Simulation summary

orthorhombic B1 In1 Li2 S4 (Fmm2) was studied in RPA@r²SCAN (remark: doubtful: it includes the strain energy of another functional's geometry), where its energy relative to the I-4 order equals 25.05 meV/atom.
orthorhombic Al1 Bi1 Ga2 N4 (Aem2) was studied in revTPSS (remark: doubtful: it includes the strain energy of another functional's geometry), where its energy relative to the I-4 order equals 2.262 meV/atom.
orthorhombic Cd1 Hg1 S4 Zn2 (Ama2) was studied in HSE06, where its energy relative to the I-4 order equals 12.74 meV/atom.
orthorhombic Be1 Cu2 Pb1 Te4 (Fmm2) was studied in HSE06 (remark: doubtful: it includes the strain energy of another functional's geometry), where its energy relative to the I-4 order equals 4.266 meV/atom.
orthorhombic Ag2 Al1 Te4 Zn1 (Ama2) was studied in HSE06 (remark: doubtful: it includes the strain energy of another functional's geometry), where its energy relative to the I-4 order equals 10.10 meV/atom.
orthorhombic Cd4 Po2 S1 Se1 (Ama2) was studied in r²SCAN+D3(BJ)+SOC (remark: doubtful: it includes the strain energy of another functional's geometry), where its energy relative to the I-4 order equals 9.993 meV/atom.
Within WC, orthorhombic Be1 P4 Si2 Zn1 (Aem2) (remark: doubtful: it includes the strain energy of another functional's geometry) is found to have an energy relative to the I-4 order of 38.94 meV/atom.
AgCuHgGeTe4 (C2) (C2 order) was studied in r²SCAN (remark: doubtful: it includes the strain energy of another functional's geometry), where its energy relative to the I-4 order equals 70.91 meV/atom.
Within revM06, stannite Cu2ZnGeS4 (I-42m) (remark: doubtful: it includes the strain energy of another functional's geometry) is found to have an energy relative to the I-4 order of 6.435 meV/atom.
Within TM, triclinic Ga1 In1 Li1 Na1 S4 (P1) (remark: doubtful: it includes the strain energy of another functional's geometry) is found to have an energy relative to the I-4 order of 69.28 meV/atom.
NaAgIn2Se4 (Fmm2) was studied in HSE06 (remark: doubtful: it includes the strain energy of another functional's geometry), where its energy relative to the I-4 order equals 16.37 meV/atom.
Within vdW-DF2, AgBiSiSe4 (P1) (remark: doubtful: it includes the strain energy of another functional's geometry) is found to have an energy relative to the I-4 order of 23.86 meV/atom.